Task: estimate the PBE+D3(BJ) result for an ultrathin sheet of Zr3Se2S4 (space group P-1, No. 2) (1-layer slab).
Answer: electron affinity (EA) 5.3 eV

Q: What does DFT (PBE) give for a (11-20) slab of Ga2NP (space group P3m1, No. 156) (thickness t = 3.6 Å)?
A: The calculated lowest direct bandgap is 2.277 eV.

Q: What does revTPSS give for a (0001) slab of Si3As3N (space group P6_3/m, No. 176) (thickness t = 9.6 Å) (remark: doubtful: it includes the strain energy of another functional's geometry)?
A: The γ_surf is 0.0 J m⁻².

Q: What does DFT (PBEsol) give for YTaGa2As2 (space group F222)?
A: The density of electronic states g(E) within roughly 0.4 eV on either side of the Fermi level is 0.458 states/eV per atom.

Task: estimate the optB88-vdW result for TaSe2 (tantalum(IV) selenide) (space group P6_3/mmc, No. 194).
Answer: density of electronic states g(E) within roughly 0.2 eV on either side of the Fermi level 0.833 states/eV per atom

Task: estimate the rev-vdW-DF2 result for a V(N)^0 center (next to 1 Nb and 4 Ti) in TiNbCN (space group P-6m2, No. 187) (36-site supercell).
Answer: density of electronic states g(E) within roughly 0.4 eV on either side of the Fermi level 0.475 states/eV per atom

Q: What does revPBE give for a neutral Cu interstitial in delafossite CuInO2 (space group R-3m) (under -2% of biaxial strain in the (0001) plane, 28-atom cell, from the pure elements) (remark: doubtful: it includes the strain energy of another functional's geometry)?
A: The E_f is 2.4 eV.

Task: estimate the r2SCAN meta-GGA result for a (11-20) slab of PbMgSeTe (space group R3m, No. 160) (thickness t = 6.4 Å) (remark: doubtful: it includes the strain energy of another functional's geometry).
Answer: γ_surf 0.5 J m⁻²

Task: estimate the DFT-LDA result for an ultrathin sheet of ordered Hf0.5Zr0.5AsBr (space group P2/m, No. 10) (1-layer slab) (remark: doubtful: it includes the strain energy of another functional's geometry).
Answer: E_f -0.9 eV per atom

Task: estimate the DFT-LDA result for Se substituting for Cl in a sheet of CrOCl (12.5% Se) (remark: doubtful).
Answer: workfunction 5.5 eV

Task: estimate the DFT (PBEsol) result for a V(S)^0 center (site 1 of 2) in Ge6S2SeTe3 (space group P1, No. 1) (pure-element reservoirs, 24-atom supercell).
Answer: E_f 2.2 eV

Task: estimate the DFT-LDA result for a (010) slab of ordered AlP0.25As0.75 (space group Cm, No. 8) (thickness t = 7.9 Å).
Answer: calculated band-gap energy 1.7 eV

Task: estimate the DFT-LDA result for a (010) slab of Ge4Si3C (space group Cm, No. 8) (thickness t = 9.4 Å).
Answer: electron affinity (EA) 4.7 eV

Q: What does DFT-LDA give for a Ga(Si) center (next to 1 Ge and 3 Si) in ordered Ge0.25Si0.75 (space group P3m1, No. 156) (substitution level 1/27)?
A: The calculated widest band gap in the vicinity of the Fermi level is 0.232 eV and the calculated electronic gap between occupied and empty levels is 0.000 eV.

Task: estimate the r2SCAN meta-GGA result for In substituting for Al in Ga3AlO6 (space group R3) (1 in 4) (remark: doubtful: it includes the strain energy of another functional's geometry).
Answer: energy of substitution 4.5 eV

Task: estimate the DFT (PBEsol) result for a (11-20) slab of ordered Ga0.5Al0.5N (space group R3m, No. 160) (thickness t = 4.7 Å).
Answer: γ_surf 2.3 J m⁻²

Task: estimate the PBE+D3(BJ) result for an ultrathin sheet of 1T-tantalum(IV) sulfide (space group P-3m1, No. 164) (2-layer).
Answer: mean nearest-neighbour (NN) spacing 2.467 Å, thickness between the outermost atoms 8.887 Å and mean spacing of neighbouring layers 5.794 Å

Task: estimate the DFT (PBE) result for a Sn(Ga) center in CoCuGaAs (space group Pmn2_1, No. 31) (substitution level 1/8).
Answer: density of electronic states g(E) within roughly 0.4 eV on either side of the Fermi level 0.450 states/eV per atom

Task: estimate the HSE06 hybrid DFT result for a (110) slab of ordered Sc0.5In0.5N (space group P4/mmm, No. 123) (thickness t = 6.9 Å).
Answer: calculated band-gap energy 0.5 eV

Task: estimate the MACE-MPA-0 (machine-learned potential) result for HfSnSiGeO8 (space group I-4m2, No. 119).
Answer: elastic modulus C44 60.72 GPa, frequency of the highest optical mode at Γ in the computed cell 939.1 cm-1, mixing enthalpy with respect to I-4m2 HfSnSi2O8 and I-4m2 HfSnGe2O8 -5.298 meV/atom, Hill-averaged Poisson ratio 0.330, aggregate compressional wave velocity V_P 6.847 km/s and speed of sound (shear waves, polycrystal) 3.446 km/s

Q: What does DFT (PBEsol) give for TaC (tantalum monocarbide) (space group P6_3/mmc, No. 194)?
A: The density of electronic states g(E) within roughly 0.2 eV on either side of the Fermi level is 0.433 states/eV per atom and the average Fermi velocity is 6.224 10⁵ m/s.

Task: estimate the r2SCAN meta-GGA result for a V(O)^0 center (next to 1 Co, 1 Ge and 2 Mg) in MgCoGeO4 (space group Imma, No. 74) (28-site supercell).
Answer: net magnetic moment of the simulation cell (spin only) 0.000 μB and largest local magnetic moment (spin contribution) 2.429 μB

Q: What does DFT-LDA give for YScInN3 (space group Pmmm, No. 47)?
A: The mean atomic volume is 12 A^3/atom.

Task: estimate the DFT (PBEsol) result for a V(Pb)^0 center in Mg5Pb (space group R32, No. 155) (24-site supercell) (remark: doubtful).
Answer: density of electronic states g(E) within roughly 0.4 eV on either side of the Fermi level 0.449 states/eV per atom